We ran LAK on a neutral As-on-In antisite (site 1 of 3) in In3GaPAs3 (space group Pmm2) (32-atom cell, from the pure elements) (remark: doubtful: it includes the strain energy of another functional's geometry) and found that its E_form is 2.39 eV.
We ran PBEsol on neutral antisite germanium on the silicon sublattice (site 9 of 10) in Ge2Si5 (space group P1, triclinic) (28-atom cell, Si-rich growth conditions) and found that its E_form is -0.03 eV.
We ran optB86b-vdW on a neutral Y vacancy in YAl3O6 (space group R3) (40-atom cell, from the pure elements) (remark: doubtful: it includes the strain energy of another functional's geometry) and found that its E_form is 12.64 eV.
When a (100)-oriented surface of Zn2HgSe3 (space group Imm2, orthorhombic) (4.1-Å-thick slab) is calculated with HSE06@PBE, the calculated minimum direct band gap is 2.777 eV.